Calculated properties

Compound & Case & Method & Remark & Result \\
\hline
amorphous SiBCN containing 8 atomic percent hydrogen (modeled as Si$_{28}$B$_{24}$N$_{54}$C$_{8}$H$_{10}$) & one NH3 molecule, single-cell bottleneck, center-to-nearest-atom distance 1.47 Å in the pristine glass, closest approach 1.93 Å between H and N, evaluated at the transition state & r²SCAN+rVV10 & the glass is a bond-switching model; for the intact gas, which may also react with the glass; the gas only turns or shifts at the saddle; counted from a lower form of the glass; a lower path may be missing & total Bader charge of the molecule -0.02 e; maximum bond length in the molecule 1.019 Å; maximum atomic displacement of the glass 2.58 Å; host strain energy 1.28 eV \\
densified SiO$_{2}$ glass & one NH3 molecule, most stable site in a single supercell, center 2.12 Å from the nearest unperturbed host atom, shortest guest–host distance d(N–Si) = 1.92 Å, static & r²SCAN+rVV10 & the glass is a bond-switching model & total Bader charge of the molecule 0.04 e; maximum bond length in the molecule 1.022 Å; maximum atomic displacement of the glass 0.39 Å; host strain energy 1.27 eV \\
porous low-k organosilicate glass (SiCOH) with two methyl groups per three Si atoms (simulated as Si$_{27}$C$_{18}$O$_{45}$H$_{54}$) & one H2 molecule, TS at the bottleneck of a single cell, center 2.85 Å from the nearest atom of the guest-free glass, closest contact d(H···H) = 2.73 Å & r²SCAN+rVV10 & the glass is a bond-switching model; the gas only turns or shifts at the saddle; a lower path may be missing; the top is approximate, as no saddle converged & total Bader charge of the molecule 0.00 e; internuclear distance of the molecule's bond 0.744 Å; maximum atomic displacement of the glass 0.06 Å; host strain energy 0.00 eV \\
non-crystalline SiO$_{2}$ with 1 mol of OH per 6 mol of Si (simulation cell Si$_{36}$O$_{75}$H$_{6}$) & one N2 molecule, guest at the saddle point in one glass model's migration bottleneck, inside a ring with 7 Si and 7 O members, centred 2.01 Å from the nearest atom before gas insertion, tightest contact N to O 2.50 Å & r²SCAN+rVV10 & the glass is a bond-switching model & total Bader charge of the molecule -0.01 e; internuclear distance of the molecule's bond 1.111 Å; maximum atomic displacement of the glass 0.69 Å; host strain energy 0.53 eV \\
F-doped silicon oxide (SiOF) with 7 at.% F (amorphous Si$_{36}$F$_{8}$O$_{68}$ model) & one H2O molecule, guest at the saddle point in one glass model's migration bottleneck, inside a ring with 7 Si and 7 O members, centred 2.08 Å from the nearest atom before gas insertion, tightest contact H to O 2.17 Å & r²SCAN+rVV10 & the glass is a bond-switching model; one of the path's saddles is unconfirmed, so the barrier may be too low & total Bader charge of the molecule 0.00 e; maximum bond length in the molecule 0.968 Å; maximum atomic displacement of the glass 0.65 Å; host strain energy 0.35 eV \\
carbon-doped oxide (SiCOH) with one CH3 per Si (amorphous Si$_{22}$C$_{22}$O$_{33}$H$_{66}$ model) & one H2 molecule, TS at the bottleneck of a single cell, center 2.13 Å from the nearest atom of the guest-free glass, closest contact d(H···H) = 2.26 Å & r²SCAN+rVV10 & the glass is a bond-switching model & total Bader charge of the molecule 0.00 e; internuclear distance of the molecule's bond 0.744 Å; maximum atomic displacement of the glass 1.92 Å; host strain energy 0.16 eV \\
hydrogenated amorphous silicon, with 10% H (modelled as H12Si108) & one H2O molecule, at one cell's bottleneck, in a ring of 8 Si atoms, centred 1.77 Å from the nearest atom of the undisturbed glass, closest contact O to Si 1.91 Å, at the transition state & r²SCAN+rVV10 & a learned potential made the glass; bonds of the glass change; for the intact gas, which may also react with the glass; a lower path may be missing & total Bader charge of the molecule -0.25 e; maximum bond length in the molecule 1.001 Å; maximum atomic displacement of the glass 1.38 Å; host strain energy 1.06 eV; residual deformation energy of the host after guest removal 0.23 eV \\
Si$_{36}$N$_{22}$C$_{28}$H$_{54}$ model of a-SiCN:H at 39 at% H & one N2 molecule, at one cell's bottleneck, in a ring of 12 Si, 5 C and 7 N atoms, centred 1.42 Å from the nearest atom of the undisturbed glass, closest contact N to H 2.06 Å, at the transition state & r²SCAN+rVV10 & the glass is a bond-switching model & total Bader charge of the molecule -0.05 e; internuclear distance of the molecule's bond 1.112 Å; maximum atomic displacement of the glass 1.19 Å; host strain energy 0.76 eV \\
hydrogenated amorphous silicon carbonitride (SiCN:H) with 21% H (modelled as Si46N32C26H28) & one triplet O2 molecule, at one cell's bottleneck, in a ring of 8 Si, 4 C and 4 N atoms, centred 1.68 Å from the nearest atom of the undisturbed glass, closest contact O to H 1.87 Å, at the transition state & r²SCAN+rVV10 & the glass is a bond-switching model; the search can miss sites where the gas takes an electron or reacts; for the intact gas, which may also react with the glass & total Bader charge of the molecule -0.24 e; fraction of the free-molecule spin retained on the molecule 0.88; internuclear distance of the molecule's bond 1.245 Å; maximum atomic displacement of the glass 0.37 Å; host strain energy 0.50 eV \\
amorphous Si3N4 & one N2 molecule, at one cell's lowest site, centred 2.61 Å from the nearest atom of the undisturbed glass, closest contact N to Si 2.21 Å, at rest & r²SCAN+rVV10 & a learned potential made the glass; for the intact gas, which may also react with the glass & total Bader charge of the molecule -0.17 e; internuclear distance of the molecule's bond 1.117 Å; maximum atomic displacement of the glass 0.09 Å; host strain energy 0.16 eV \\
amorphous Si4O5N2 & one NH3 molecule, at one cell's lowest site, centred 2.4 Å from the nearest atom of the undisturbed glass, closest contact N to Si 2.04 Å, at rest & r²SCAN+rVV10 & a learned potential made the glass & total Bader charge of the molecule 0.05 e; maximum bond length in the molecule 1.024 Å; maximum atomic displacement of the glass 0.30 Å; host strain energy 0.99 eV \\
Ta$_{2}$O$_{5}$ glass & one H2 molecule, most stable site in a single supercell, center 2.66 Å from the nearest unperturbed host atom, shortest guest–host distance d(H–O) = 2.41 Å, static & r²SCAN+rVV10 & a learned potential made the glass & total Bader charge of the molecule 0.00 e; internuclear distance of the molecule's bond 0.750 Å; maximum atomic displacement of the glass 0.11 Å; host strain energy 0.02 eV \\
amorphous SiOCN containing 11 atomic percent hydrogen (modeled as Si$_{40}$O$_{40}$N$_{18}$C$_{10}$H$_{14}$) & one CH4 molecule, at one cell's bottleneck, in a ring of 9 Si, 2 C, 4 N and 3 O atoms, centred 1.66 Å from the nearest atom of the undisturbed glass, closest contact H to H 1.79 Å, at the transition state & r²SCAN+rVV10 & the glass is a bond-switching model & total Bader charge of the molecule 0.01 e; maximum bond length in the molecule 1.091 Å; maximum atomic displacement of the glass 1.50 Å; host strain energy 0.73 eV \\
hydrogenated amorphous carbon (a-C:H) with 36% H (modelled as C96H54) & one NH3 molecule, at one cell's lowest site, centred 2.12 Å from the nearest atom of the undisturbed glass, closest contact H to C 2.11 Å, at rest & r²SCAN+rVV10 & the glass is a bond-switching model; for the intact gas, which may also react with the glass & total Bader charge of the molecule -0.02 e; maximum bond length in the molecule 1.023 Å; maximum atomic displacement of the glass 0.22 Å; host strain energy 0.08 eV \\
x = 1.5 composition of a-SiOₓ modeled by Si$_{44}$O$_{66}$ & one H2 molecule, guest at the saddle point in one glass model's migration bottleneck, inside a ring with 8 Si and 7 O members, centred 1.86 Å from the nearest atom before gas insertion, tightest contact H to O 2.23 Å & r²SCAN+rVV10 & the glass is a bond-switching model & total Bader charge of the molecule 0.00 e; internuclear distance of the molecule's bond 0.738 Å; maximum atomic displacement of the glass 0.53 Å; host strain energy 0.34 eV \\
hydrogen-free a-SiOC containing 9 at.% carbon (Si$_{42}$C$_{10}$O$_{64}$ cell) & one HF molecule, transition state at the bottleneck of one cell, in a ring of 10 Si, 1 C and 9 O atoms, centered 2.41 Å from the nearest atom of the unperturbed glass, shortest contact H–O 1.63 Å & r²SCAN+rVV10 & the glass is a bond-switching model; for the intact gas, which may also react with the glass; one of the path's saddles is unconfirmed, so the barrier may be too low & total Bader charge of the molecule -0.04 e; internuclear distance of the molecule's bond 0.951 Å; maximum atomic displacement of the glass 0.21 Å; host strain energy 0.17 eV \\
low-k organosilicate glass (SiCOH) with a 1:3 CH3:Si ratio (Si$_{30}$C$_{10}$O$_{55}$H$_{30}$ supercell) & one CO2 molecule, at one cell's bottleneck, in a ring of 11 Si and 11 O atoms, centred 1.64 Å from the nearest atom of the undisturbed glass, closest contact O to H 2.38 Å, at the transition state & r²SCAN+rVV10 & the glass is a bond-switching model & total Bader charge of the molecule -0.02 e; maximum bond length in the molecule 1.170 Å; maximum atomic displacement of the glass 1.59 Å; host strain energy 0.47 eV \\
InGaZnO$_{4}$ glass & one H2 molecule, single-cell bottleneck, center-to-nearest-atom distance 1.51 Å in the pristine glass, closest approach 1.86 Å between H and O, evaluated at the transition state & r²SCAN+rVV10 & a learned potential made the glass; bonds of the glass change; for the intact gas, which may also react with the glass; the gas reacts beyond the saddle & total Bader charge of the molecule -0.02 e; internuclear distance of the molecule's bond 0.768 Å; maximum atomic displacement of the glass 0.87 Å; host strain energy 0.90 eV \\
Al$_{2}$O$_{3}$ glass & one N2 molecule, single-cell bottleneck, center-to-nearest-atom distance 0.73 Å in the pristine glass, closest approach 1.95 Å between N and O, evaluated at the transition state & r²SCAN+rVV10 & a learned potential made the glass; bonds of the glass change; for the intact gas, which may also react with the glass; the gas is partly an ion, which semilocal DFT favours; one of the path's saddles is unconfirmed, so the barrier may be too low; a lower path may be missing & total Bader charge of the molecule -0.39 e; internuclear distance of the molecule's bond 1.142 Å; maximum atomic displacement of the glass 1.48 Å; host strain energy 2.84 eV \\
amorphous Al2SiO5 & one H2O molecule, at one cell's lowest site, centred 2.23 Å from the nearest atom of the undisturbed glass, closest contact H to O 1.61 Å, at rest & r²SCAN+rVV10 & a learned potential made the glass; bonds of the glass change; for the intact gas, which may also react with the glass & total Bader charge of the molecule -0.03 e; maximum bond length in the molecule 1.008 Å; maximum atomic displacement of the glass 0.46 Å; host strain energy 0.56 eV \\
HfO$_{2}$ glass & one H2O molecule, most stable site in a single supercell, center 0.93 Å from the nearest unperturbed host atom, shortest guest–host distance d(H–O) = 1.51 Å, static & r²SCAN+rVV10 & a learned potential made the glass; bonds of the glass change; for the intact gas, which may also react with the glass & total Bader charge of the molecule 0.01 e; maximum bond length in the molecule 1.019 Å; maximum atomic displacement of the glass 1.52 Å; host strain energy 1.22 eV; residual deformation energy of the host after guest removal 0.38 eV \\
CH$_{2}$-bridged OSG (SiCOH) with CH$_{2}$ at 25% of the bridging sites (modeled as Si$_{32}$C$_{16}$O$_{48}$H$_{32}$) & one H2 molecule, static geometry at the minimum-energy site of one simulation cell, centre 2.77 Å from the closest atom of the guest-free glass, closest contact H···H = 2.72 Å & r²SCAN+rVV10 & the glass is a bond-switching model & total Bader charge of the molecule 0.00 e; internuclear distance of the molecule's bond 0.746 Å; maximum atomic displacement of the glass 0.03 Å; host strain energy 0.00 eV \\
Si$_{28}$B$_{6}$P$_{4}$O$_{75}$ model of BPSG with three B and two P for every 14 Si & one CO molecule, migration saddle point at a single cell's bottleneck, within a ring of 7 Si, 1 B, 2 P and 10 O, nearest atom of the unperturbed glass 2.2 Å from the center, C–O the shortest contact at 2.55 Å & r²SCAN+rVV10 & the glass is a bond-switching model & total Bader charge of the molecule -0.03 e; internuclear distance of the molecule's bond 1.141 Å; maximum atomic displacement of the glass 0.96 Å; host strain energy 0.86 eV \\
AlN glass & one N2 molecule, most stable site in a single supercell, center 2.49 Å from the nearest unperturbed host atom, shortest guest–host distance d(N–Al) = 2.07 Å, static & r²SCAN+rVV10 & a learned potential made the glass; for the intact gas, which may also react with the glass; the gas is partly an ion, which semilocal DFT favours & total Bader charge of the molecule -0.38 e; internuclear distance of the molecule's bond 1.123 Å; maximum atomic displacement of the glass 0.12 Å; host strain energy 0.18 eV \\